Calculated properties

VNi2Al (space group P4/mmm), +2% biaxial strain in the (001) plane | HISS | mean density of states in a window of roughly ±0.2 eV centred on EF: 0.501 states/eV per atom | Fermi-surface average of vF: 4.446 10⁵ m/s | ΔE vs. the undeformed cell: 8.396 meV/atom | average in-plane stress (tensile positive): 5.763 GPa
MoPd (space group R-3m) | MS2 | mean density of states in a window of roughly ±0.2 eV centred on EF: 1.023 states/eV per atom | Fermi-surface average of vF: 5.464 10⁵ m/s
InPd2Y2 (space group P4/mbm) | DFT (LDA) | mean density of states in a window of roughly ±0.2 eV centred on EF: 0.525 states/eV per atom
CoNb5W4 (space group P4/mmm), biaxially strained by -3% in the (100) plane | DFT-r2SCAN (remark: not the ground state; doubtful) | mean density of states in a window of roughly ±0.2 eV centred on EF: 0.701 states/eV per atom | ΔE vs. the undeformed cell: 35.64 meV/atom | average in-plane stress (tensile positive): -11.79 GPa
AlBa2Pt (space group R3m) | TASK | mean density of states in a window of roughly ±0.2 eV centred on EF: 0.858 states/eV per atom | Fermi-surface average of vF: 3.042 10⁵ m/s
ScSi2 (space group Cmcm), +1.5% shear strain between [010] and [100] | DFT (LDA) | mean density of states in a window of roughly ±0.2 eV centred on EF: 0.368 states/eV per atom | ΔE vs. the undeformed cell: 1.006 meV/atom | shear stress: 1.338 GPa
CoFe4In2 (space group R-3m), -0.75% uniaxial strain parallel to [0001] | DFT-PBEsol | mean density of states in a window of roughly ±0.2 eV centred on EF: 0.652 states/eV per atom | electron spin polarization in an energy window around EF: -19.49 % | max. atomic spin moment ms: 2.428 Bohr magnetons | ΔE vs. the undeformed cell: 0.549 meV/atom | tension-positive uniaxial stress: -1.719 GPa
ordered TaMn2Ge0.5Si0.5 (space group P4/mmm) | BEEF-vdW | mean density of states in a window of roughly ±0.2 eV centred on EF: 0.878 states/eV per atom | max. atomic spin moment ms: 0.443 Bohr magnetons
Fe2O4Yb (space group R-3m) | DFT-r2SCAN (remark: 4f moments left out) | mean density of states in a window of roughly ±0.2 eV centred on EF: 0.243 states/eV per atom | electron spin polarization in an energy window around EF: 68.66 % | max. atomic spin moment ms: 4.054 Bohr magnetons
HfPo (space group F-43m) | HISS+SOC | mean density of states in a window of roughly ±0.2 eV centred on EF: 1.075 states/eV per atom
Ca2LaPt2PdGe3 (space group Amm2) | vdW-DF-cx | mean density of states in a window of roughly ±0.2 eV centred on EF: 0.509 states/eV per atom
Ta2V3W (space group R-3m) | r2SCAN+D3(BJ)-ATM (remark: doubtful: the average over energy may be far from the value at the Fermi level itself, and can even change the other way) | mean density of states in a window of roughly ±0.2 eV centred on EF: 0.490 states/eV per atom